DFT results

formula & space group & case & method & remark & result \\
\hline
monoclinic ordered Mg$_{0.4}$Zn$_{0.2}$Cd$_{0.4}$S$_{0.4}$Te$_{0.6}$ & #8 & - & LDA & doubtful: it includes the strain energy of another functional's geometry & enthalpy of formation -0.68 eV/atom \\
tetragonal Ta$_{3}$Cr & #123 & - & r2SCAN+SOC & - & density of states within about 0.2 eV of the Fermi energy 1.220 states/eV per atom \\
trigonal NbZr$_{3}$Ti$_{2}$N$_{6}$ & #164 & - & r2SCAN+SOC & - & mean atomic volume 11.0 Å3/atom \\
HgCd3Te4 & Pmm2 & - & HSE06 & - & enthalpy of formation -0.52 eV/atom \\
tetragonal TiMo & #139 & same cell size and shape as TiNb & HISS & - & density of states within about 0.2 eV of the Fermi energy 1.014 states/eV per atom \\
SrVO2 & C2/m & - & PBEsol+DMFT & - & largest screened d-shell local moment in the paramagnetic phase 2.890 Bohr magnetons; largest equal-time local magnetic moment of any d shell 2.979 Bohr magnetons \\
tetragonal ordered BaHf$_{0.5}$Zr$_{0.5}$O$_{3}$ & #123 & -2.4% (001) biaxial strain & DD-RSH-CAM & - & calculated minimum vertical band gap 5.977 eV \\
hexagonal ordered MoGe$_{0.25}$Sn$_{0.75}$ & #187 & - & r²SCAN & - & density of states within about 0.2 eV of the Fermi energy 0.618 states/eV per atom \\